First-principles data

HSE run on NiMoF6 in R-3, -1.2% uniaxial strain along [0001] finished: volume per atom = 14 Å^3/atom
HSE03 run on InGaCdO4 (indium gallium cadmium oxide) in R3m finished: calculated E_g = 2.0 eV